DFT results

AuGaBr₄ (gold gallium bromide) in C2/m, no. 12 / PET-OMat-S+D3(BJ) (machine-learned potential) / formation energy: -0.7 eV/atom